Crystal & Symmetry & Case & Theory & Remark & Magnetic moment [μB/atom] \\
\hline
In2MnZnF6 & Fm-3m & - & PBEsol & - & 0.5 \\
Ni$_2$NpSi$_2$ & I4/mmm & - & HSE12 & not the ground state & 0.7 \\
Li14MnCuO9 & P3 & +1% biaxial strain in the (0001) plane & r2SCAN & doubtful: the run may have ended in a false, metastable or unconverged electronic or spin state & 0.2 \\
Co$_6$GeV & P4/mmm & ε$_{biax}$ = -1.5% in the (001) plane & LDA & - & 0.4 \\
K$_3$NiO$_2$ & P4$_2$/mnm & - & HSE06 & - & 0.2 \\
Rb2UF6 & No. 189 & - & LDA+U & - & 0.2 \\
AgCo$_3$NbNi & Cm & Cm ordered phase, 42% dissimilar pairs & optPBE-vdW & doubtful & 0.3 \\
NiO$_6$SeSr$_2$ & I4/m & - & LDA+U & not the ground state & 0.2 \\
S$_2$SeSnTeV & Cm & - & HSE06 & - & 0.2 \\
Au$_2$CeSn$_2$ & I4/mmm & - & r2SCAN & doubtful & 0.2 \\
C12H12F4CuN2 & P-1 & - & LDA & doubtful: the run may have ended in a false, metastable or unconverged electronic or spin state & 0.0 \\
CaCl$_5$Fe & C2/c & - & HSE06 & not the ground state & 0.7 \\
PtCo$_4$Ru$_2$GeSi$_4$ & I4mm, No. 107 & - & r2SCAN & - & 0.3 \\
C$_{14}$H$_{24}$N$_2$NiO$_{15}$P$_4$ & C2/c & +2% biaxial strain parallel to (001), zero out-of-plane strain & r2SCAN+rVV10 & - & 0.0 \\
S$_4$Se$_6$Sn$_4$V & P3m1 & - & LDA & - & 0.1 \\
IrO$_6$SnSr$_2$ & C2/m & - & PBEsol+SOC & - & 0.0 \\